Q: What does HSE06 give for monoclinic La16Mo7O44(SO4) [Cm]?
A: The energy of formation is -2.92 eV/atom.

Task: estimate the r2SCANh result for triclinic Ca16ZrGe15O48 [P-1].
Answer: energy of formation -2.55 eV/atom

As measured, LaSi (Pnma) has a formation enthalpy of -130 kJ/mol (298 K).
Q: What does r2SCAN give for FeB-type lanthanum monosilicide [Pnma]?
A: The energy of formation is -0.80 eV/atom.

Task: estimate the r2SCAN result for trigonal Zr16In8CN7 [P-3m1] (treated as non-magnetic).
Answer: energy of formation -1.18 eV/atom

Task: estimate the HSEsol result for triclinic TiSn24Ge7O40 [P1].
Answer: energy of formation -1.45 eV/atom

Q: What does r2SCAN give for NbB [Fm-3m] (no spin)?
A: The energy of formation is -0.68 eV/atom.

Task: estimate the r2SCAN+rVV10 result for orthorhombic Sc3OsC4 [Immm].
Answer: energy of formation -0.57 eV/atom

Q: What does r2SCAN give for tetragonal K3U2O7 [I4/mmm]?
A: The energy of formation is -2.97 eV/atom.

Q: What does r2SCAN+rVV10 give for orthorhombic Cs2SiAs2 [Ibam]?
A: The energy of formation is -0.62 eV/atom.

When SnS (Pnma) is measured, the formation enthalpy is -100 kJ/mol (298 K).
Task: estimate the vdW-DF-cx result for orthorhombic tin monosulfide (SnS) [Pnma].
Answer: energy of formation -0.52 eV/atom

Task: estimate the r2SCAN+rVV10 result for orthorhombic MgSbF5 [Cmcm].
Answer: energy of formation -2.98 eV/atom

Q: What does r2SCAN+rVV10 give for tetragonal Ca2CuO2Br2 [I4/mmm]?
A: The energy of formation is -2.20 eV/atom.

Task: estimate the r2SCAN+rVV10 result for Tl3GeTe3 [P-1].
Answer: energy of formation -0.28 eV/atom

Measurements on ZnWO4 (P2/c) find a formation enthalpy of -1235 kJ/mol (298 K).
Q: What does r2SCAN+U give for monoclinic zinc tungstate (ZnWO4) [P2/c]?
A: The energy of formation is -2.09 eV/atom.

Task: estimate the r2SCAN result for cubic Sc2Rh6P [Fm-3m].
Answer: energy of formation -0.86 eV/atom

Task: estimate the r2SCAN result for orthorhombic VCr2B4 [Immm].
Answer: energy of formation -0.58 eV/atom